Ir (Fm-3m), cleavage through a sheet of Ca on Ir sites in the (111) plane, 3.91 Ca per nm² or 1 per 4 primitive cells of the plane, neutral cell, cut between atomic planes 2.22 Å apart / r2SCAN+rVV10 on r2SCAN geometries (remark: not checked against measurements) / change in the work of rigid separation from the pure host value, per calcium atom: -0.67 eV / rigid-block cohesive strength estimated at the separation of maximum traction in r2SCAN: 39.4 GPa / relative change in peak traction compared with the pure crystal, estimated at the r2SCAN peak opening: -12.6 %